{"compound": "Si0.5Ge0.5(100)-2×1 with one H saturating the dangling bond of each dimer atom", "system": "etch step (*Ge)(*Si)Ge(OH)2 + H2O(g) + H2O(g) → (*Si)Ge(OH)3 + *GeH + H2O(g) (H2O breaking the Ge-Ge back bond, with a second H2O as the proton's relay; once the site has reacted with 1 H2O), reactive Ge, pre-reaction bond lengths O 1.79, O 1.80, Si 2.40, Ge 2.44 Å, 2.44 Å bond broken, 1.22 nm² supercell", "method": "HSE06-D3(BJ)//r2SCAN+rVV10", "remark": "its k-points omit Γ, so the gap may be too wide; one random arrangement of the alloy", "E_LUMO − E_vac of the slab (after the step, any gaseous product desorbed) [eV]": -3.04}
{"compound": "hydroxylated α-Al2O3(0001), with 15.3 bridging OH per nm²", "system": "reaction O-SiH2(NEt2)* + H2O → O-SiH2(OH)* + HNEt2 (co-reactant's ligand exchange; following O-H* + SiH2(NEt2)2 → O-SiH2(NEt2)* + HNEt2; the grafted Si is bonded to one O of the surface), 1.37 nm² cell", "method": "HSE06-D3(BJ)//r2SCAN+rVV10", "E_LUMO of the reacted slab vs. vacuum (any gas-phase product removed) [eV]": -0.90}
{"compound": "a-SiO2 surface with an areal OH density of 4.1 × 10¹⁴ cm⁻²", "system": "reaction O-H* + O-La(C5H5)2* → (O)2La(C5H5)* + CpH (later ligand exchange; following O-H* + LaCp3 → O-La(C5H5)2* + CpH; the grafted La is bonded to one O and two OH of the surface), calculated in a cell of 1.45 square nanometers", "method": "HSE06-D3(BJ)//r2SCAN+rVV10", "remark": "one patch of a glass that a learned potential made", "E_LUMO of the reacted slab vs. vacuum (any gas-phase product removed) [eV]": -1.99}
{"compound": "Si(110), with one H on each top Si atom", "system": "etch step (*Si)(*SiH)2Si• + NF3(g) → (*Si)(*SiH)2SiF + NF2(g) (the dangling bond taking F from NF3), 1.25 nm² cell", "method": "r2SCAN+rVV10", "remark": "its k-points omit Γ, so the gap may be too wide", "E_LUMO − E_vac of the slab (after the step, any gaseous product desorbed) [eV]": -3.37}
{"compound": "β-Ga2O3(010) terminated by 5.8 singly coordinated and 5.8 bridging OH per nm²", "system": "reaction O-H* + ZnEt2 → O-ZnEt* + C2H6 (first ligand exchange), calculated in a cell of 1.37 square nanometers", "method": "HSE06-D3(BJ)//r2SCAN+rVV10", "E_LUMO of the reacted slab vs. vacuum (any gas-phase product removed) [eV]": -3.24}
{"compound": "hydroxylated m-HfO2(001) (7.6 bridging OH nm⁻²)", "system": "reaction O-H* + O-SiH(NMe2)2* → (O)2SiH(NMe2)* + HNMe2 (later ligand exchange; following O-H* + SiH(NMe2)3 → O-SiH(NMe2)2* + HNMe2; the grafted Si is bonded to one O of the surface), calculated in a cell of 1.06 square nanometers", "method": "HSE06-D3(BJ)//r2SCAN+rVV10", "E_LUMO of the reacted slab vs. vacuum (any gas-phase product removed) [eV]": -1.31}
{"compound": "(0001) face of β-Si3N4 carrying 6.0 Si–H and 6.0 NH per nm²", "system": "etch step (*N)2(*NH)SiH + HF(g) + HF(g) → (*N)2(*NH)SiF + HF(g) + H2(g) (HF replacing H, with a second HF as the proton's relay), computational cell spanning 1.50 nm² in the surface plane", "method": "HSE06-D3(BJ)//r2SCAN+rVV10", "E_LUMO − E_vac of the slab (after the step, any gaseous product desorbed) [eV]": -0.93}